Relaxed structures from a DFT study of these cases:
- an O vacancy with added N near the interface of amorphous Al2O3 on bixbyite In2O3(001)
- an O vacancy near the interface of amorphous Al2O3 on bixbyite In2O3(001)

They can include metastable forms and reference structures, such as a clean host or a free molecule. Learned potentials proposed many of the starting structures, and made any amorphous part.

A periodic cell (Al44In48NO137, charge +5), relaxed in r2SCAN:
230
Lattice="10.1571 0 0 0 10.1571 0 0 0 26.5713" pbc="T T T"
O 6.625 4.143 0.015
O 2.064 4.54 0.298
O 3.921 9.451 0.3
In 2.684 7.805 0.98
In 7.934 2.727 1.106
In 0.136 4.975 1.101
In 0.231 9.848 1.071
In 5.322 0.568 1.236
In 2.759 2.766 1.248
In 7.641 7.765 1.173
In 5.368 5.449 1.257
O 9.338 1.272 2.05
O 1.227 6.461 2.125
O 6.336 9.111 2.123
O 4.259 4.019 2.199
O 4.022 6.798 2.318
O 1.739 9.187 2.398
O 3.703 1.322 2.529
O 8.778 4.157 2.462
O 6.81 6.346 2.514
O 9.104 8.687 2.462
O 6.541 1.767 2.576
O 1.397 3.645 2.65
In 7.84 0.143 3.313
In 2.691 5.257 3.304
In 9.998 2.689 3.673
In 0.493 7.773 3.652
In 5.532 7.774 3.664
In 4.954 2.672 3.751
In 2.686 0.161 3.985
In 7.806 5.232 4.049
O 8.762 1.28 4.843
O 1.364 1.71 4.807
O 6.461 3.686 4.813
O 9.116 6.82 4.792
O 4.013 8.729 4.753
O 6.802 9.208 4.845
O 3.674 4.143 4.874
O 1.741 6.361 4.866
O 9.218 4.036 5.244
O 6.329 6.448 5.22
O 1.262 9.119 5.197
O 4.113 1.343 5.264
In 0.156 0.492 6.191
In 2.694 2.713 6.187
In 7.786 2.698 6.201
In 5.224 4.913 6.201
In 0.162 5.594 6.197
In 2.676 7.786 6.197
In 7.757 7.785 6.184
In 5.234 9.968 6.19
O 6.344 1.36 7.169
O 1.271 4.054 7.179
O 4.106 6.449 7.181
O 9.19 9.12 7.175
O 6.789 4.125 7.541
O 8.728 6.366 7.547
O 1.716 1.284 7.564
O 9.109 1.717 7.619
O 4.019 3.671 7.643
O 1.339 6.832 7.65
O 6.415 8.743 7.626
O 3.642 9.21 7.551
In 7.756 0.158 8.361
In 2.687 5.249 8.37
In 0.497 2.694 8.695
In 5.565 2.708 8.707
In 4.856 7.8 8.719
In 9.931 7.785 8.728
In 7.745 5.249 9.046
In 2.663 0.174 9.075
O 9.11 3.657 9.81
O 6.784 1.268 9.924
O 4.014 1.757 9.906
O 1.723 4.123 9.944
O 3.622 6.375 9.942
O 6.385 6.824 9.874
O 1.288 8.768 9.922
O 8.696 9.217 9.954
O 6.353 4.058 10.305
O 9.146 6.439 10.335
O 4.048 9.163 10.34
O 1.239 1.366 10.37
In 5.197 0.563 11.239
In 7.78 2.682 11.183
In 0.15 4.874 11.167
In 5.208 5.594 11.226
In 2.638 7.801 11.224
In 7.702 7.78 11.245
In 2.674 2.719 11.267
In 0.089 9.987 11.277
O 4.096 4.083 12.203
O 1.219 6.391 12.226
O 6.25 9.155 12.193
O 9.168 1.33 12.384
O 8.81 4.059 12.531
O 6.434 1.843 12.65
O 6.695 6.367 12.74
O 3.938 6.886 12.655
O 9.033 8.736 12.684
O 3.621 1.375 12.816
O 1.409 3.646 12.778
O 1.589 9.167 12.82
In 7.639 0.134 13.381
In 2.664 5.324 13.402
In 0.346 7.622 13.691
In 5.353 7.891 13.735
In 10.029 2.703 13.786
In 4.9 2.842 13.762
In 7.912 5.15 13.99
In 2.625 0.177 14.179
O 8.899 6.807 14.804
O 3.878 4.482 14.851
O 6.84 8.974 14.857
O 6.634 3.74 15.05
O 1.767 6.765 15.04
O 4.07 9.065 14.984
O 0.995 1.247 15.134
O 5.654 1.337 15.22
O 8.517 1.265 15.162
O 9.341 4.007 15.308
Al 7.544 7.587 15.543
Al 7.097 2.138 15.714
O 6.229 6.421 15.687
Al 4.775 0.095 16.099
Al 9.833 0.669 16.159
O 3.3 1.062 16.371
O 1.633 3.76 16.35
Al 3.223 4.583 16.444
Al 6.149 4.822 16.395
O 9.25 9.103 16.383
Al 0.001 4.569 16.745
Al 1.924 2.001 16.842
Al 1.716 7.001 16.757
O 4.776 3.945 17.162
O 7.97 7.691 17.341
O 7.649 4.821 17.421
O 0.249 6.225 17.421
O 7.244 2.038 17.459
O 2.961 5.965 17.544
N 9.086 8.432 17.474
O 0.501 1.132 17.647
O 5.658 9.738 17.57
O 1.548 8.463 17.771
O 9.784 3.756 18.351
O 2.486 2.814 18.469
Al 7.872 6.178 18.514
Al 4.237 3.133 18.628
Al 8.024 3.244 18.562
Al 6.542 0.817 18.674
Al 5.786 8.341 18.785
Al 0.222 7.731 18.944
O 4.101 7.935 18.997
O 6.317 6.652 19.149
Al 2.622 8.777 19.171
O 5.023 1.712 19.336
Al 0.754 0.704 19.405
Al 1.112 3.572 19.404
Al 3.256 6.148 19.399
O 6.908 9.452 19.633
O 2.487 0.28 19.671
O 6.876 3.999 19.667
O 4.277 4.556 19.661
O 9.029 6.785 19.689
O 7.783 1.654 19.811
O 9.894 9.424 19.761
O 1.765 7.386 20.005
O 1.866 4.965 20.186
O 0.38 2.196 20.286
Al 5.916 5.373 20.524
Al 8.337 9.724 20.747
Al 4.009 0.985 20.795
Al 6.551 2.626 20.904
O 4.254 6.384 21.079
Al 3.752 4.167 21.442
O 3.146 2.447 21.488
Al 8.582 6.731 21.465
O 5.644 1.239 21.691
Al 9.348 2.301 21.683
O 7.211 5.728 21.717
Al 1.641 6.093 21.712
O 3.766 9.514 21.727
O 5.476 3.969 21.758
O 7.923 8.348 21.856
O 9.146 0.561 22.026
O 7.826 3.031 22.041
O 10.06 6.034 22.105
Al 4.014 7.75 22.215
O 0.21 3.387 22.614
O 2.549 4.669 22.627
O 2.374 7.381 22.748
O 1.494 0.97 22.898
Al 1.891 2.836 22.865
Al 6.924 4.241 23.093
Al 2.943 0.008 23.176
Al 0.022 0.069 23.427
Al 6.961 8.307 23.423
Al 5.769 1.19 23.468
Al 9.961 4.908 23.538
O 5.232 7.768 23.49
O 0.099 8.551 23.93
O 6.938 10.04 23.986
O 4.128 0.937 24.063
O 6.179 2.763 24.105
O 6.076 5.41 24.147
O 8.383 4.659 24.179
O 7.95 7.31 24.444
Al 1.748 7.71 24.533
O 1.776 3.155 24.624
O 0.911 5.843 24.574
O 2.519 9.344 24.61
O 9.539 1.083 24.773
Al 4.86 6.441 24.921
Al 2.405 4.906 25.192
O 3.145 6.783 25.348
Al 7.964 0.394 25.391
O 4.201 4.583 25.378
Al 7.457 5.711 25.381
Al 9.437 7.765 25.416
Al 0.548 2.259 25.584
Al 5.368 3.236 25.607
Al 3.268 0.469 25.735
O 6.031 6.765 26.29
O 0.908 8.069 26.286
O 8.621 9.168 26.296
O 4.277 1.997 26.41
O 1.65 1.162 26.513
O 6.949 1.284 26.451
O 9.669 3.283 26.514
O 8.816 6.343 26.561

A periodic cell (Al44In48NO137, charge +5), relaxed in r2SCAN:
230
Lattice="10.1571 0 0 0 10.1571 0 0 0 26.5713" pbc="T T T"
O 6.68 4.151 0.012
O 8.806 6.336 0.036
O 2.201 4.48 0.119
O 3.939 9.34 0.296
In 0.281 4.922 1.028
In 2.645 7.765 1.036
In 0.254 9.84 1.077
In 8.011 2.731 1.165
In 2.798 2.763 1.206
In 5.277 0.499 1.31
In 5.366 5.44 1.265
In 7.731 7.759 1.274
O 9.362 1.265 2.053
O 1.267 6.428 2.123
O 6.368 9.09 2.138
O 4.302 3.986 2.187
O 4.046 6.78 2.334
O 1.758 9.179 2.416
O 3.706 1.312 2.543
O 8.857 4.173 2.459
O 6.824 6.321 2.505
O 9.158 8.704 2.505
O 6.562 1.743 2.552
O 1.443 3.647 2.587
In 2.726 5.233 3.339
In 7.877 0.158 3.356
In 10.064 2.712 3.692
In 0.545 7.761 3.688
In 5.558 7.758 3.7
In 4.993 2.668 3.77
In 2.712 0.165 4.022
In 7.859 5.226 4.057
O 1.415 1.733 4.823
O 6.515 3.68 4.809
O 9.153 6.821 4.788
O 4.048 8.733 4.764
O 6.835 9.206 4.846
O 8.816 1.304 4.85
O 3.727 4.138 4.88
O 1.785 6.364 4.877
O 6.379 6.442 5.218
O 1.305 9.128 5.216
O 4.159 1.345 5.271
O 9.277 4.047 5.25
In 0.211 0.515 6.225
In 2.748 2.72 6.227
In 7.842 2.716 6.232
In 5.279 4.915 6.23
In 0.206 5.602 6.232
In 2.722 7.798 6.231
In 7.806 7.793 6.202
In 5.28 9.98 6.218
O 6.394 1.38 7.179
O 1.33 4.069 7.201
O 4.158 6.461 7.189
O 9.236 9.136 7.165
O 8.778 6.383 7.545
O 1.779 1.298 7.584
O 9.172 1.739 7.636
O 6.847 4.142 7.553
O 6.461 8.757 7.621
O 3.693 9.232 7.572
O 4.079 3.683 7.659
O 1.385 6.846 7.658
In 7.806 0.175 8.377
In 2.743 5.269 8.405
In 0.562 2.716 8.74
In 5.62 2.717 8.75
In 4.906 7.821 8.745
In 9.989 7.817 8.746
In 2.75 0.215 9.12
In 7.802 5.279 9.069
O 9.179 3.707 9.817
O 6.84 1.274 9.945
O 6.444 6.862 9.871
O 1.371 8.805 9.914
O 8.755 9.241 9.935
O 4.086 1.786 9.965
O 1.788 4.156 9.977
O 3.668 6.412 9.958
O 6.396 4.083 10.31
O 9.207 6.473 10.319
O 1.327 1.403 10.38
O 4.151 9.183 10.376
In 7.863 2.721 11.186
In 0.221 4.948 11.211
In 5.25 5.622 11.238
In 5.276 0.56 11.321
In 2.735 2.763 11.329
In 7.756 7.813 11.262
In 2.684 7.854 11.283
In 0.172 10.015 11.282
O 9.285 1.412 12.33
O 4.16 4.129 12.308
O 1.256 6.477 12.282
O 6.33 9.181 12.436
O 8.848 4.139 12.534
O 6.527 1.856 12.627
O 9.098 8.77 12.602
O 6.754 6.388 12.655
O 3.998 6.913 12.659
O 3.696 1.415 12.837
O 1.483 3.752 12.814
O 1.679 9.219 12.822
In 7.83 0.229 13.386
In 2.719 5.415 13.485
In 5.021 2.842 13.748
In 10.056 2.836 13.817
In 0.348 7.712 13.789
In 5.438 7.785 13.819
In 7.938 5.247 14.007
In 2.654 0.239 14.211
O 8.913 6.815 14.867
O 4.256 9.139 14.948
O 6.624 3.788 14.993
O 4.114 4.84 15.003
O 1.076 1.509 15.081
O 8.599 1.549 15.058
O 1.821 6.737 15.09
O 5.727 1.386 15.235
O 7.585 9.26 15.213
O 9.328 4.143 15.336
O 10.062 9.221 15.307
O 6.281 6.56 15.423
Al 7.149 2.227 15.753
Al 7.737 7.608 15.905
Al 9.868 0.689 15.992
Al 4.777 0.204 16.12
Al 5.866 4.947 16.131
N 8.848 9.207 16.13
O 3.279 1.124 16.282
O 1.641 3.891 16.318
Al 3.193 4.709 16.485
Al 1.882 2.081 16.746
Al 0.019 4.709 16.728
Al 1.665 7.106 16.775
O 4.705 3.96 17.166
O 7.385 4.94 17.363
O 0.157 6.382 17.428
O 0.496 1.154 17.532
O 7.264 2.069 17.516
O 2.874 6.03 17.614
O 7.227 7.697 17.573
O 5.544 9.848 17.597
O 1.469 8.506 17.84
O 9.725 3.862 18.296
O 2.427 2.82 18.428
Al 7.922 3.498 18.362
Al 7.595 6.291 18.512
Al 4.181 3.134 18.615
Al 6.512 0.77 18.702
Al 5.832 8.259 18.654
Al 0.142 7.629 18.951
O 4.079 7.909 19.017
Al 2.581 8.74 19.21
Al 0.653 0.629 19.252
O 5.002 1.761 19.395
Al 1.033 3.524 19.378
Al 3.278 6.165 19.424
O 6.17 6.565 19.47
O 9.747 9.346 19.597
O 2.405 0.256 19.675
O 6.873 3.895 19.703
O 4.223 4.538 19.664
O 8.906 6.689 19.661
O 6.73 9.392 19.68
O 7.725 1.399 19.993
O 1.696 7.312 20.03
O 0.275 2.123 20.194
O 1.817 4.838 20.299
Al 5.859 5.228 20.581
Al 8.21 9.732 20.66
Al 3.888 0.958 20.771
Al 6.449 2.487 20.861
O 4.042 6.264 21.175
Al 3.59 4.182 21.436
Al 8.428 6.639 21.411
O 3.017 2.423 21.485
Al 9.197 2.204 21.56
O 5.5 1.151 21.706
Al 1.527 6.061 21.704
O 3.654 9.449 21.732
O 5.345 3.859 21.754
O 7.879 8.29 21.827
O 7.061 5.647 21.897
O 9.106 0.47 22.006
O 7.705 2.95 22.032
O 9.923 5.965 22.089
Al 3.895 7.704 22.191
O 0.057 3.286 22.606
Al 1.757 2.744 22.82
O 2.451 4.622 22.767
O 2.249 7.348 22.762
O 1.436 0.88 22.93
Al 6.758 4.105 23.063
Al 2.882 10.092 23.196
Al 10.097 0.017 23.399
Al 5.705 1.089 23.435
O 5.219 7.743 23.433
Al 6.978 8.278 23.372
Al 9.765 4.834 23.503
O 0.016 8.512 23.969
O 6.898 9.978 24.009
O 4.096 0.829 24.104
O 6.226 2.619 24.089
O 8.131 4.662 24.187
O 5.34 5.1 24.195
O 7.836 7.248 24.493
Al 1.663 7.622 24.525
O 1.751 3.019 24.582
O 0.758 5.734 24.564
O 2.522 9.216 24.629
O 9.495 1.031 24.785
Al 2.368 4.788 24.931
Al 4.824 6.72 24.872
O 4.438 4.264 25.063
O 3.116 6.591 25.214
Al 7.912 0.399 25.388
Al 9.367 7.753 25.428
Al 7.467 5.661 25.537
Al 0.538 2.178 25.566
Al 3.257 0.367 25.738
Al 5.648 2.878 25.725
O 5.98 6.686 26.223
O 0.88 7.995 26.295
O 8.561 9.173 26.33
O 6.883 1.421 26.377
O 4.294 1.893 26.447
O 1.647 1.083 26.509
O 9.689 3.255 26.485
